Calculated properties

Fe4PtNi, thin (110)-oriented layer, about 8 Å thick (on the ordered crystal's own axes), with Co for the outermost Fe / HSEsol / work function 4.56 eV
BaIr2 in P4332, (001) surface, 6.7 Å film / PBEsol / surface energy σ 1.45 J/m2